First-principles data

baddeleyite (zirconium(IV) oxide), H–N defect pair (H_i–N_O), charge -1, spin 1/2, on the O site with 3 Zr at a mean 2.09 Å, about C1 symmetry, nucleus: Zr with 6 O at 2.13 to 2.28 Å, 1 N at 2.17 Å and 1 H at 2.41 Å, with the most spin | HSE06 hybrid DFT (remark: hardly checked against measurements for such a metal; this charge is never the stable one; much of the isotropic part may be the PAW potential's error; the isotropic part is numerically unsure by about 3 MHz; the orbital term is left out, and may be large; the isotropic part lacks core polarization) | ⁹¹Zr hyperfine interaction tensor eigenvalue closest to zero: 35.3 MHz | intermediate-magnitude principal value of the ⁹¹Zr hyperfine tensor: 55.7 MHz | zirconium-91 principal hyperfine coupling (largest in magnitude): 69.0 MHz
ordered Hf0.5Zr0.5O2 in Pc, H–vacancy defect pair (H_i–Vac_O), polar orthorhombic phase, Hf and Zr in alternate (001) planes, charge -2, spin 1/2, on the O site with 1 Hf and 2 Zr at a mean 2.11 Å, about C1 symmetry, nucleus: Zr with 1 H at 2.10 Å and 6 O at 2.10 to 2.75 Å, 3.17 Å from the atom with the most spin | HSE06 hybrid DFT (remark: hardly checked against measurements for such a metal; much of the isotropic part may be the PAW potential's error; the isotropic part is numerically unsure by about 3 MHz; the orbital term is left out, and may be large; the isotropic part lacks core polarization) | ⁹¹Zr hyperfine interaction tensor eigenvalue closest to zero: -34.5 MHz | intermediate-magnitude principal value of the ⁹¹Zr hyperfine tensor: -37.0 MHz | zirconium-91 principal hyperfine coupling (largest in magnitude): -63.1 MHz